Calculated properties

Compound & Space group & System & Functional & Computed Eg^dir [eV] & expt. \\
\hline
Mg2CdHgSe4 & #6 & - & MN15-L & 1.438 & - \\
Ba2H3Br & #164 & +1.5% shear, axes [11-20] and [1-100] & evGW@r²SCAN & 4.845 & - \\
MgAg2SiS4 & #82 & - & DFT-r2SCAN & 2.503 & - \\
ZB indium phosphide & - & +1.2% shear, axes [110] and [001] & DD-RSH-CAM & 1.313 & unstrained InP (F-43m): band gap = 1.35 eV (300 K) \\